Simulation summary

| compound | symmetry | system | method | result | experiment |
|---|---|---|---|---|---|
| MgBeZnTe3(11-20) slab | P3m1 | 10.6 Å film | r2SCAN+D3(BJ) | calculated direct band gap 2.602 eV | - |
| geikielite (MgTiO3) | R-3 | Be substituting for Mg, 1 in 8 | r2SCAN meta-GGA | substitutional energy 1.35 eV | - |
| ferroelectric orthorhombic HfO2(110) slab | - | 3.6 Å film | HSE06 hybrid DFT | calculated direct band gap 5.731 eV | bulk HfO2 (phase not stated): smallest direct gap = 5.9 eV |
| GeSi2 | Fmmm | In_Ge defect (next to 2 Ge and 2 Si), 1 in 12 | HSE06 hybrid DFT | calculated max. energy gap near EF 0.262 eV; calculated occupied-unoccupied gap 0.000 eV | - |